Computed values

- orthorhombic Al2GaPAs2(010) slab [Imm2], 6.0 Å thick film: GGA-PBE average distance from each atom to its closest neighbor 2.418 Å, z_max − z_min of the slab's atomic positions 4.493 Å, minimum interatomic distance 2.385 Å
- orthorhombic WSiGe [Pmmn]: LDA (remark: doubtful: it includes the strain energy of another functional's geometry) formation enthalpy -0.20 eV per atom
- monoclinic B3Al2As5 [C2]: GGA-PBEsol calculated lowest direct band-gap energy E_dir 1.519 eV
- rhombohedral ordered Sn0.2Ge0.8Se0.2Te0.8(11-20) slab [R3m], 8.4 Å thick film: GGA-PBEsol valence band maximum below the vacuum level 4.63 eV